First-principles data

crystal & symmetry & method & splitting between the top valence band and the next same-spin band [eV] \\
\hline
FrCuPuSe3 & Cmcm & r2SCAN+rVV10 & 0.15 \\
Fr$_{2}$K$_{4}$Fe$_{2}$O$_{5}$ & C2/m, No. 12 & r2SCAN+U & 0.00 \\